{"compound": "In₂Pr₉As₈", "space_group": "R-3m, no. 166", "method": "r2SCAN+rVV10", "volume [A^3/atom]": 28.1}
{"compound": "Hf11Mn2Os8Ir3", "space_group": "P-3m1", "method": "r²SCAN", "E_form [eV/atom]": -0.71}
{"compound": "MoW₂ZrScC₅", "space_group": "Pm, no. 6", "method": "r²SCAN", "E_form [eV/atom]": -0.44}
{"compound": "ZnSiN₂", "space_group": "P3m1, no. 156", "method": "HSE06", "calculated band gap [eV]": 2.05}
{"compound": "RuSc₆NaI₁₂", "space_group": "R-3, no. 148", "method": "HSE06", "calculated band gap [eV]": 1.15}
{"compound": "Ru15RhSi16", "space_group": "Fm-3m", "method": "r²SCAN", "magnetization M [Bohr magnetons per atom]": 0.00}
{"compound": "NbSiSb", "space_group": "P4/nmm, no. 129", "system": "(001) slab", "method": "r²SCAN", "WF [eV]": 4.89}
{"compound": "Cu₈HfSc₃", "space_group": "P4/mmm, no. 123", "method": "r²SCAN", "average energy of a set of vacancies [eV]": 1.42}
{"compound": "NbMo3O8", "space_group": "P1", "method": "r2SCAN+rVV10", "volume [A^3/atom]": 11.1}
{"compound": "Pd₄Mg", "space_group": "P2₁3, no. 198", "system": "(110) slab", "method": "r²SCAN", "surface energy per unit area [J/m2]": 1.47}
{"compound": "As2O5", "space_group": "Pnma", "method": "HSE06", "magnetization M [Bohr magnetons per atom]": 0.00}
{"compound": "In₂ZnGeP₄", "space_group": "I-42m, no. 121", "system": "(102) slab", "method": "r2SCAN+rVV10", "surface energy per unit area [J/m2]": 0.91}
{"compound": "ULaSe₂", "space_group": "R-3m, no. 166", "method": "r2SCAN, with faces that PET-OMat relaxed and DFT didn't", "formation energy ΔE_f of a 5 nm nanocrystal, based on slabs optimized with a machine-learning force field alone [eV/atom]": -1.712}
{"compound": "BiIn₂P", "space_group": "I-42d, no. 122", "system": "(110) slab", "method": "r2SCAN+rVV10", "surface energy per unit area [J/m2]": 0.57}
{"compound": "ordered TlCd₀.₅Zn₀.₅F₃", "space_group": "P2/c, no. 13", "method": "HSE06", "calculated direct gap E_g^dir [eV]": 3.86}
{"compound": "AlRu₂As", "space_group": "P2₁, no. 4", "method": "HSE06", "calculated direct gap E_g^dir [eV]": 0.73, "calculated E_g^SOC [eV]": 0.42}
{"compound": "GaCaSrPN₄", "space_group": "I-4, no. 82", "system": "Si_P center", "method": "the study of a defect (r2SCAN, against HSE06's band edges, with one trapped carrier's self-interaction removed)", "impurity formation energy for a Fermi level at the center of the band gap [eV]": 0.35}
{"compound": "MgB₂C₂", "space_group": "Cmce, no. 64", "method": "r2SCAN+rVV10", "volume [A^3/atom]": 9.5}
{"compound": "MgBi₂S₄", "space_group": "C2/m, no. 12", "method": "HSE06", "calculated direct gap E_g^dir [eV]": 2.62, "volumetric mass density [g/cm³]": 5.09, "energy above the lowest-energy combination of other phases [meV/atom]": -10}
{"compound": "SiN2", "space_group": "Pa-3", "method": "r2SCAN+rVV10", "E_form [eV/atom]": -0.73}
{"compound": "W₃CaLi₄O₁₂", "space_group": "P2/c, no. 13", "method": "r²SCAN", "⟨γ⟩_Wulff [J/m2]": 0.47, "area fraction of the dominant facet family in the Wulff shape [%]": 58, "Wulff shape flatness": 1.83, "degree of elongation of the equilibrium particle shape": 1.06, "sphericity of the Wulff shape": 0.83, "formation energy of a 5 nm nanoparticle [eV/atom]": -2.484}
{"compound": "Hf₅C₃N₂", "space_group": "R-3m, no. 166", "system": "(10-110) slab", "method": "r²SCAN", "remark": "on (1 0 −1 10), with the saddle 0.16 eV below the gas", "DFT-r2SCAN reaction barrier for NH₃ dissociation starting from the free molecule and clean surface [eV]": 0.00}
{"compound": "BaCN₂", "space_group": "R-3m, no. 166", "system": "(01-12) slab", "method": "r²SCAN", "E_vac − E_VBM [eV]": 4.00}
{"compound": "TaY₆O₁₂", "space_group": "R-3, no. 148", "method": "r²SCAN", "volume [A^3/atom]": 13.5}